First-principles data

Au₂BiO₄Sc in P3̄m1 by mBJ => orientationally averaged effective hole mass (harmonic average) 0.640 m_0
AlNbO₄ in P4̄m2 by DFT-PBEsol (remark: doubtful) => orientationally averaged effective hole mass (harmonic average) 1.038 m_0
C₂HfNb in P4/mmm by PET-OMAD-S (machine-learned potential) => E_f -0.8 eV per atom
α-Ti by DFT-PBEsol (remark: without LO-TO splitting) => maximum zone-center phonon frequency (no LO-TO splitting) 193 cm^-1